Computed values

r²SCAN+U gives RaBaFe4O8 (P-4) a calculated band gap of 3.18 eV.
HSE06 gives sulvanite Cu3NbS4 a calculated band gap of 2.63 eV.
HSE06 gives AgMoF8 (I-4m2) a calculated band gap of 2.73 eV.
r²SCAN+rVV10 gives Li3Cu8Se8 (P4/mmm) a calculated band gap of 0.00 eV.